Calculated properties

Q: What does r²SCAN+D4 give for S1 Ta9 [P4/nmm, #129]?
A: The ΔHf is -0.2 eV atom⁻¹.

Q: What does DFT (r2SCAN) give for Ti6Sn4W3MoO32 [P1]?
A: The ΔHf is -2.5 eV atom⁻¹.